r²SCAN+rVV10 predicts that MoCl5 adsorbed on Si(111), with one Cl on each top Si atom (coverage 0.87 per nm², intact) (remark: the gap nearly closes, so it's sensitive to the cell and method) has a minimum nonbonded Cl(ads)···Cl(surf) distance of 3.56 Å and a largest change in Mo–Cl bond distance upon adsorption of -0.016 Å.